Calculated properties

Compound & Case & Theory & Remark & Free energy of activation ΔG$_{act}$ (25 °C, max. rise from reactants or any prior minimum) [kJ mol⁻¹] & log10(k$_{Eyring}$/s⁻¹) per bond at 25 °C with 1 mol/L etchant \\
\hline
aqueous-phase HF attack that cleaves the Y–O bond of the Y-silicate model cluster Y(OH)$_2$(H$_2$O)-OSi(OH)$_3$ & 3 further explicit waters, etchant at 1 mol/L, a path on which the metal first binds the new group & r2SCAN-D4/SMD//B3LYP-D4 & this method missed its lab check; the metal has fewer neighbors than in many solids, so may react far more easily than its film; the metal may hold too few waters; ωB97M-V's barriers on metals are below measured ones; forms with a further bridge, which can be much lower, were left out & 38.1 & 6.1 \\